Calculated properties

rev-vdW-DF2 gives CH2CHCH(ads) → CH2CHC(ads) + H(ads) on the Ir(211) surface a C-H bond length in the transition state (breaking bond) of 1.45 Å, a ν_imag of the transition state (magnitude, slab frozen) of 757 cm⁻¹, a Q_ads^TS (Bader, net) of -0.39 e and a ZPE correction to Ea,fwd of -0.15 eV.

rev-vdW-DF2 predicts that CH3CCH(ads) → CH3CC(ads) + H(ads) on the Mo(321) surface has a C-H bond length in the transition state (breaking bond) of 1.52 Å, a ν_imag of the transition state (magnitude, slab frozen) of 1006 cm⁻¹, a Q_ads^TS (Bader, net) of -1.44 e and a ZPE correction to Ea,fwd of -0.15 eV.

rev-vdW-DF2 predicts that the reaction CH3C(CH2)CHC(CH3)CH2O* + O* → CH3C(CH)CHC(CH3)CH2O* + OH* on Ru(0001) has a C-H bond length in the transition state (breaking bond) of 1.47 Å, a H-O separation at the saddle point for the nascent bond of 1.28 Å, a ν_imag of the transition state (magnitude, slab frozen) of 1570 cm⁻¹, a Q_ads^TS (Bader, net) of -1.67 e and a ZPE correction to Ea,fwd of -0.15 eV.

rev-vdW-DF2 gives CH3CH2CH3* → CH3CH2CH2* + H* on N/Ti-terminated TiN(100) a C-H bond length in the transition state (breaking bond) of 1.64 Å, a ν_imag of the transition state (magnitude, slab frozen) of 786 cm⁻¹, a Q_ads^TS (Bader, net) of -0.14 e and a ZPE correction to Ea,fwd of -0.15 eV.

rev-vdW-DF2 gives the elementary step CH3C(O)O* + O* → CH2C(O)O* + OH* on Rh(111) a C-H bond length in the transition state (breaking bond) of 1.84 Å, a H-O separation at the saddle point for the nascent bond of 1.03 Å, a ν_imag of the transition state (magnitude, slab frozen) of 205 cm⁻¹, a Q_ads^TS (Bader, net) of -1.26 e and a ZPE correction to Ea,fwd of -0.11 eV.

rev-vdW-DF2 predicts that CHNH2(ads) → CNH2(ads) + H(ads) on the Cu(111) surface has a C-H bond length in the transition state (breaking bond) of 1.57 Å, a ν_imag of the transition state (magnitude, slab frozen) of 860 cm⁻¹, a Q_ads^TS (Bader, net) of -0.34 e and a ZPE correction to Ea,fwd of -0.17 eV.

rev-vdW-DF2 predicts that the reaction CH3CHCH3* → CH3CCH3* + H* on Al-terminated Al3Ti(110) has a C-H bond length in the transition state (breaking bond) of 1.89 Å, a ν_imag of the transition state (magnitude, slab frozen) of 581 cm⁻¹, a Q_ads^TS (Bader, net) of -1.61 e and a ZPE correction to Ea,fwd of -0.20 eV.

rev-vdW-DF2 predicts that the reaction CHCCCHCHC* → CCHCHCCC* + H* on Al/Ir-terminated IrAl(110) has a C-H bond length in the transition state (breaking bond) of 1.45 Å, a ν_imag of the transition state (magnitude, slab frozen) of 987 cm⁻¹, a Q_ads^TS (Bader, net) of -1.93 e and a ZPE correction to Ea,fwd of -0.13 eV.

rev-vdW-DF2 predicts that the reaction CHCH2OH* → CCH2OH* + H* on Co(0001) has a C-H bond length in the transition state (breaking bond) of 1.56 Å, a ν_imag of the transition state (magnitude, slab frozen) of 669 cm⁻¹, a Q_ads^TS (Bader, net) of -0.49 e and a ZPE correction to Ea,fwd of -0.11 eV.

rev-vdW-DF2 predicts that splitting of chemisorbed CH3CH2CH2 into adsorbed CH3CHCH2 and a hydrogen adatom on Si-terminated MoSi2(112) with the tetragonal structure (remark: the barrier may be too low, as DFT didn't follow the whole path) has a C-H bond length in the transition state (breaking bond) of 1.98 Å, a ν_imag of the transition state (magnitude, slab frozen) of 410 cm⁻¹, a Q_ads^TS (Bader, net) of -0.70 e and a ZPE correction to Ea,fwd of -0.19 eV.

rev-vdW-DF2 predicts that the reaction Mo(N(CH3)2)* → Mo(CH3NCH2)* + H* on Si-terminated Mo3Si(110) (remark: the barrier may be too low, as DFT didn't follow the whole path) has a C-H bond length in the transition state (breaking bond) of 1.70 Å, a ν_imag of the transition state (magnitude, slab frozen) of 808 cm⁻¹, a Q_ads^TS (Bader, net) of 0.19 e and a ZPE correction to Ea,fwd of -0.18 eV.

rev-vdW-DF2 predicts that the decomposition step of surface-bound cyclic CH2CH2CH2CH2CH2CH to cyclic CH2CH2CH2CH2CHCH plus adsorbed H on W(110) has a C-H bond length in the transition state (breaking bond) of 1.46 Å, a ν_imag of the transition state (magnitude, slab frozen) of 911 cm⁻¹, a Q_ads^TS (Bader, net) of -0.63 e and a ZPE correction to Ea,fwd of -0.16 eV.

rev-vdW-DF2 predicts that CH2CHC* → CHCHC* + H* on the Si-terminated TaSi2(10-12) surface has a C-H bond length in the transition state (breaking bond) of 1.58 Å, a ν_imag of the transition state (magnitude, slab frozen) of 991 cm⁻¹, a Q_ads^TS (Bader, net) of -2.54 e and a ZPE correction to Ea,fwd of -0.12 eV.

rev-vdW-DF2 gives the reaction CH3N(CH2)CHCHN(CH2)CH3* → CH3N(CH2)CHCHN(CH2)CH2* + H* on Ni-terminated δ-Ni2Si(100) (axes b < a < c) a C-H bond length in the transition state (breaking bond) of 2.12 Å, a ν_imag of the transition state (magnitude, slab frozen) of 283 cm⁻¹, a Q_ads^TS (Bader, net) of -0.20 e and a ZPE correction to Ea,fwd of -0.17 eV.